{"compound": "LaPd5As2", "space_group": "Immm, #71", "method": "DFT-r2SCAN", "formation energy [eV per atom]": -0.71}
{"compound": "Rb3PaSe8", "space_group": "I-42m, #121", "method": "r²SCAN+rVV10", "formation energy [eV per atom]": -1.10}